First-principles data

At the PBEsol level, Ag2ZnSnS4 (I-42m, #121) (remark: doubtful: the gap is so narrow that the bands may be crossed or inverted) shows a calculated minimum vertical band gap of 0.135 eV.
According to r2SCAN, CaVB3O7 (Cmme, #67) has a calculated band gap on the k-point mesh, which may exceed the true gap (0 if below 0.1 eV) of 0.94 eV.
According to DD-r2SCANH, Ge2H6O2S (Cmcm, #63) (-2.25% [010] uniaxial strain, lateral dimensions fixed) has a calculated minimum vertical band gap of 5.916 eV.
At the PBEsol level, Hf2CoPd9 (P4/mmm, #123) shows an enthalpy of formation of -0.58 eV/atom.
At the LDA level, Pb3HfTi2O9 (P4/mmm, #123) (at a pressure of 1.5 GPa) shows a calculated band gap of 1.57 eV.
At the LDA level, ZnTiH6 (R-3m) shows a density of states within about 0.2 eV of the Fermi energy of 0.338 states/eV per atom.
According to r2SCAN, Rh5Cu2 (Immm) has an enthalpy of formation of 0.05 eV/atom.
At the DD-RSH-CAM level, Nb2MoO8 (Cmm2, #35) (at a pressure of 7.5 GPa) shows a calculated band gap of 3.20 eV.
At the HSE06 level, ordered Mg0.125Hg0.875Te (I-42m, #121) (at the lattice parameters of MgCd7Te8) shows a calculated band gap of 0.31 eV.
At the r2SCAN level, TaRu3 (I4/mmm, #139) (at the lattice parameters of TaAl3) shows a density of states within about 0.2 eV of the Fermi energy of 1.204 states/eV per atom, a mean Fermi velocity ⟨v_F⟩ of 3.733 10⁵ m/s, a modulus of rigidity (Hill average) of 100.8 GPa, an E_VRH of 261.7 GPa, a C11 of 332.1 GPa and a C12 of 233.0 GPa.
At the WC level, VHf2TaSi4 (Pmmm, #47) (at a pressure of 3 GPa) shows a density of states within about 0.2 eV of the Fermi energy of 0.508 states/eV per atom.
At the optB88-vdW level, Ca2TaPt4Si3 (P-4m2, #115) shows an enthalpy of formation of -0.85 eV/atom.
According to PBE0, Ge2Bi2Te5 (P1) (P1 order with 44% unlike pairs) (remark: doubtful: it includes the strain energy of another functional's geometry) has an E − E(Cm ordering) of -7.811 meV per atom.
According to rSCAN, ScZr2Au3Al3 (Amm2) has a density of states within about 0.2 eV of the Fermi energy of 0.377 states/eV per atom.
At the HSE06 level, SrMgAg5 (I-4m2) (-0.5% biaxial strain in the (001) plane) shows a volume of 21.2 Å^3/atom.
According to MACE-MPA-0 (machine-learned potential), Sr2LiAl7 (P-4m2, #115) has a C44 of 33.03 GPa, a polycrystalline Poisson's ratio ν (Hill average) of 0.252, a longitudinal wave speed c_L in a polycrystal of 5.638 km s⁻¹, a polycrystalline transverse sound velocity of 3.248 km s⁻¹ and a Debye temperature derived from elastic moduli of 382.1 K.
According to evGW@r2SCAN, H4Pb2CuO4I2 (P4mm) has a R(589 nm) of 8.739 %, a real refractive index (589 nm) of 1.839, an extinction coefficient κ (λ = 589 nm) of 0.000, a real refractive index (193 nm) of 2.213 and an extinction coefficient κ (λ = 193 nm) of 0.059.
At the MACE-MPA-0 (machine-learned potential) level, CoNiPd2 (P-6m2) shows an incompressibility of 168 GPa.
At the PBEsol level, Pb2ZrSnO6 (P4/mmm, #123) shows a median photon energy of the optical transitions of 5.793 eV.
According to r2SCAN, NaCuMnSe2 (Cm, #8) (-1.6% biaxial strain parallel to (001)) has a highest spin moment of any atom of 4.229 μ_B, a strain energy per atom of 3.545 meV per atom and a mean in-plane stress σ_∥ (positive = tensile) of -1.706 GPa.
At the revM06 level, CaNa2Se2 (P-3m1, #164) (at the lattice parameters of CaAg2Se2) shows a calculated band gap of 5.16 eV.
At the PBEsol level, NbMo4Co (F-43m) (remark: not the ground state) shows an enthalpy of formation of 0.43 eV/atom.
At the LDA level, Al3N2As (Cmc21, #36) (+1.5% biaxial strain parallel to (001)) shows a hole effective mass (harmonic mean over directions) of 0.998 m0.
At the LDA level, Fe3IrSi4 (R3) shows a density of states within about 0.2 eV of the Fermi energy of 0.806 states/eV per atom, a spin polarisation near the Fermi level of 20.20 % and a highest spin moment of any atom of 0.394 μ_B.
At the PBEsol level, Ti2Cu (Fd-3m, #227) shows a ρ of 5.885 g/cm³, an average nearest-neighbor distance of 2.549 Å, a unit-cell parameter a of 11.29 Å and an average of the 6 shortest interatomic distances from the Cu site of 2.549 Å.
At the MS1 level, NaYZn2Ga2 (P-3m1, #164) shows a density of states within about 0.2 eV of the Fermi energy of 0.283 states/eV per atom.
At the BEEF-vdW level, Ti2Al3Co3 (R-3m, #166) shows an enthalpy of formation of -0.33 eV/atom.
According to r2SCAN, CaCuPH (P63mc, #186) has a ρ of 3.604 g/cm³, an average nearest-neighbor distance of 1.977 Å, a unit-cell parameter a of 3.834 Å, a unit cell dimension c of 9.818 Å and a d_avg (Cu site to first-shell neighbours) of 1.637 Å.
According to TM, Ti3AlC2 (P63/mmc, #194) ([1-100], [0001] shear strain component = +1.5%) has a density of states within about 0.4 eV of the Fermi energy of 0.316 states/eV per atom.
According to r2SCAN, ordered Cd0.4Zn0.6Se (I-4m2, #119) (+1.2% biaxial strain parallel to (001)) has a hole effective mass (harmonic mean over directions) of 0.274 m0, a strain energy per atom of 1.382 meV per atom and a mean in-plane stress σ_∥ (positive = tensile) of 0.727 GPa.
At the optB86b-vdW level, ordered Mg0.5Cd0.5Cl (C2/m, #12) (remark: without LO-TO splitting) shows a highest phonon wavenumber at q = 0 (without LO–TO splitting) of 370 cm^-1.
At the PET-OMat-S (machine-learned potential) level, Ti2CuAl (Pmmm, #47) shows a volume of 15.2 Å^3/atom.